Compound; Symmetry; System; Theory; Remark; Binding energy (positive if they attract) (Al_Hf(+1) + Y_Hf(0) → Al_Hf–Y_Hf(+1)) [eV]
o-HfO2; Pca21; nearest-neighbor Al_Hf–Y_Hf pair; PBE0; "the host may rearrange around Al_Hf–Y_Hf(+1); the host may rearrange around Al_Hf(+1)"; 1.37